Calculated properties

Calculations on Ni5Ge (space group Cmme, orthorhombic) (ferromagnetic (110) sheets with alternating magnetization) with GGA-PBEsol yield a magnetization M of 0.00 μB/atom.
Calculations on Hf2NbMo3 (space group R-3m, rhombohedral) (biaxially strained by +2% in the (0001) plane) with MVS yield a theoretical band-gap energy of 0.00 eV.
With r2SCAN meta-GGA, we obtain for InGa3AlSb5 (space group Cm, monoclinic) (under uniaxial strain of +3% in the [1-100] direction) a longest In–neighbour distance in the first coordination sphere of 2.827 angstrom and a mean lateral strain ε_lat of -0.654 %.
With PBEsol0, we obtain for C8H6O4 (space group P-1, triclinic) a theoretical band-gap energy of 4.32 eV.